{"compound": "Sc8Si4Te3Se", "space_group": "No. 166", "method": "DFT-PBEsol", "B_0 [GPa]": 76}
{"compound": "LaYMg2Cd4", "space_group": "P4/mmm", "method": "hybrid DFT (HSE06)", "B_0 [GPa]": 53}
{"compound": "AgSnCrSe3", "space_group": "No. 63", "method": "PET-OMat-S (machine-learned potential)", "B_0 [GPa]": 42}
{"compound": "CuZnCdInS4", "space_group": "No. 82", "method": "DFT-PBEsol", "B_0 [GPa]": 73}
{"compound": "CaAs2", "space_group": "No. 11", "method": "SevenNet-0 (machine-learned potential)", "remark": "doubtful: it relaxed to a cell whose proportions differ from the given one's by over 8%", "B_0 [GPa]": 41}
{"compound": "MgHf2In3", "space_group": "No. 123", "method": "PET-OMAD-S (machine-learned potential)", "B_0 [GPa]": 70}
{"compound": "V4Ru4Ir5", "space_group": "No. 87", "method": "PET-MAD-S 1.6 (machine-learned potential)", "B_0 [GPa]": 268}
{"compound": "Ti2Sn3S4Se6", "space_group": "No. 8", "method": "PET-OMat-S+D3(BJ) (machine-learned potential)", "B_0 [GPa]": 37}
{"compound": "Ca4ZnCdN4", "space_group": "No. 65", "method": "vdW-DF-C09", "B_0 [GPa]": 88}
{"compound": "Al3PAs2", "space_group": "No. 186", "method": "MACE-MPA-0 (machine-learned potential)", "B_0 [GPa]": 86}
{"compound": "Y2SSe2", "space_group": "No. 71", "method": "PET-OMat-S (machine-learned potential)", "B_0 [GPa]": 44}
{"compound": "GaAl3As2Sb2", "space_group": "No. 8", "method": "hybrid DFT (HSE06)", "B_0 [GPa]": 64}